{"compound": "NiPd5Ag2", "space_group": "#10", "method": "r²SCAN", "min. optical phonon freq. at Γ (imag. as negative) [cm^-1]": 58.51}
{"compound": "ordered TiPtGe0.5Si0.5", "space_group": "#160", "system": "-3% biaxial strain in the (0001) plane, other dimensions held", "method": "PBEsol", "min. optical phonon freq. at Γ (imag. as negative) [cm^-1]": 63.70}